Ca<sub>4</sub>MgSi<sub>2</sub>N<sub>6</sub> (Fddd)
functional: DFT (r2SCAN)
electronic permittivity: 4.70
lowest optical vibration at Γ: 61 cm⁻¹
highest vibration at Γ, with the longitudinal shift: 960 cm⁻¹
mean frequency of the polar vibrations: 90 cm⁻¹

K<sub>2</sub>Na(BF<sub>4</sub>)<sub>3</sub> (C2)
functional: DFT (r2SCAN)
electronic permittivity: 1.67